DFT results

crystal & symmetry & system & theory & remark & result \\
\hline
reaction Cu(dmap)2* → Cu(CH3N(CH2)CH2CH(CH3)O)(dmap)* + H* on Al/Cu-terminated θ-CuAl2(101) & - & dmap: 1-dimethylamino-2-propoxide & r2SCAN+rVV10//rev-vdW-DF2 & the same calculation in rev-vdW-DF2 missed its lab check; a bond is so stretched that an adsorbate may be little more than its pieces; it probably has a faster way to split & forward barrier Ea,fwd, referenced to the adsorbed reactant 2.05 eV \\
monoclinic ZrO2 & P21/c & La on Zr's site next to a vacancy of O, charge -2, spin 1/2, on the O site with 3 Zr at a mean 2.09 Å, about C1 symmetry, nucleus: O with 3 Zr at 2.06 to 2.14 Å, 3.72 Å from the atom with the most spin & PBEsol on HSE06 geometries & - & ¹⁷O hyperfine coupling (Axx + Ayy + Azz)/3 -12.7 MHz; anisotropic ¹⁷O hyperfine coupling constant b (A∥ = a + 2b) -2.64 MHz; CQ(¹⁷O) 0.62 MHz; site spin magnetisation (Voronoi-cell integration) 0.045 electrons \\
wurtzite AlN & P63mc & Li on Al's site next to a vacancy of N, charge +2, spin 1/2, about Cs symmetry, nucleus: N with 3 Al at 1.82 to 1.85 Å and 1 Li at 1.86 Å, 3.31 Å from the atom with the most spin, mean of 2 alike & DFT-HSE06 & - & Np↑ − Np↓ in the atom's PAW sphere 0.035 electrons \\
model 3 of the SiO2/Si(001) interface & - & Si atom (bonded to 3 Si at 2.30 to 2.42 Å; 2.5 Å from the defect's centre; 2.3 Å into the Si from the interface) at a Si vacancy with added 2 H (charge -1; spin moment 1 μB; 3.4 Å into the Si from the interface) in a stack & PBEsol ΔSCF on HSE06 geometries & atoms' shifts narrowly missed their lab check; one small model of the interface; the frozen core made Si's shifts 12% too large in test molecules & initial-state component of the Si 2p CLS vs. the same atom in the defect-free cell -0.53 eV; core-hole screening contribution to the Si 2p shift with respect to the same atom in the absence of the defect -0.30 eV \\
OH-terminated α-cristobalite SiO2(101) with 4.9 single Si-OH groups per nm² & - & band of the Si-O stretch of OH bonded to Si (mixed with the bend of OH bonded to Si; motion of the slab's own bonds; the lower in wavenumber of 2 such; one mode per cell) at the reacting site after the step O-SiMe3* + BCl3 → O-BCl2* + SiMe3Cl (earlier: SiMe3(NMe2) binds at O-H and loses NMe2 as HNMe2), 1.6 nm² cell & r2SCAN+rVV10 & the product may have lower forms & mean bond distance of the stretching bonds 1.631 Å; longitudinal interatomic force constant (Cartesian IFC) of the bond 26.1 eV/Å²; fraction of the band's vibrational character from the assigned motion 45 % \\
Sb-substituted 2H-WS2 (P63/mmc, 6.25% of the S sublattice, 2.3×10²¹ dopants/cm³) & - & bulk layered crystal, periodic array of neutral dopants, at the undoped r2SCAN+rVV10 lattice, no spin-orbit coupling & TASK on r2SCAN+rVV10 geometries & not checked against measurements; its carriers are neither clearly free nor bound & mag. moment/dopant 0.63 Bohr magnetons; site-projected magnetic moment of Sb 0.14 Bohr magnetons; magnetic moment on the nearest neighbors of Sb 0.18 Bohr magnetons \\
hydrogen-free a-SiOC containing 9 at.% carbon (Si42C10O64 cell) & - & reaction Si-O + HBr → Si-Br + H-O of one molecule with one Si-O bond, at one 1.67 Å bond picked as typical, with the attacked Si bonded to 3 O and 1 C, and the leaving O to 2 Si at an angle of 131° to the bond & rev-vdW-DF2 on r2SCAN+rVV10 geometries & the same calculation in r2SCAN+rVV10 missed its lab check on reaction energies; the glass is a bond-switching model & E(product) − E(empty glass) − E(free molecule) 1.42 eV \\
amorphous InGaZnO_x (In/Ga/Zn molar ratio 4/1/1) & - & O atom (bonded to 2 In, 1 Ga and 1 Zn; 2.82 Å from the defect) at interstitial H (charge -1; as a hydroxyl; nearest metals In at 2.6 Å, In at 2.7 Å, In at 2.8 Å, Zn at 3.2 Å and In at 3.2 Å) & DFT-r2SCAN & such values missed their lab check; a learned potential made the glass; it may ionize in a larger cell; metals trap two of the electrons, and in HSE06 such forms are almost never as stable as charge +1 & electric quadrupole coupling constant C_Q of the O-17 nucleus 2.63 MHz; ηQ 0.62 \\
SrF2 (111) surface & - & reaction Sr* + 2 F* + 2 SiBr4(g) → Sr vacancy + SrBr2(g) + 2 SiFBr3(g) at a top Sr atom (originally bonded to 7 F), 1.29 nm² cell & RPBE//r2SCAN+rVV10 & r2SCAN+rVV10 missed its lab check on which materials etch & overall reaction energy per atom removed 3.50 eV \\
second transition state in the aqueous cleavage of the Si-Si bond of Si(OH)3-Si(GeH3)3 (a cluster model of SiGe) by F⁻ & - & 3 further explicit waters, etchant at 1 mol/L, associative path; at this point: Si-Si breaks & B3LYP-D4/C-PCM & - & Si–Si distance to the leaving group 2.896 Å; magnitude of the imaginary frequency ν‡ 31 1/cm \\
amorphous InGaZnO_x (In/Ga/Zn molar ratio 1/2/1) & - & Ga atom (bonded to 4 O; 2.77 Å from the defect) at an O vacancy holding two H (charge +2; as one H on metal and a hydroxyl; the missing O was bonded to 2 Ga and 1 Zn; nearest metals Ga at 1.6 Å, Zn at 2.7 Å, Ga at 2.8 Å, Ga at 2.8 Å and Ga at 3.1 Å) & DFT-r2SCAN & not checked against measurements; a learned potential made the glass; without the cell's charged background, about 0.2 eV higher per unit of positive charge; with the core hole its sign may differ & initial-state Ga 1s core-level binding energy shift relative to the Ga average in the defect-free film 0.46 eV; initial-state Ga 1s core-level binding energy shift relative to the same atom in the defect-free structure 0.46 eV \\
heavily doped InGaZnO4 (R3m) in which 1.4×10²¹ manganese atoms per cm³ replace 11.1% of the zinc atoms & - & crystal with Ga and Zn in separate layers, periodic array of neutral dopants, at the undoped r2SCAN lattice, no spin-orbit coupling & LAK on r2SCAN geometries & not checked against measurements; one dopant per cell can't show mixed charge states & number of mobile carriers per dopant in the bands of the host 0.00 \\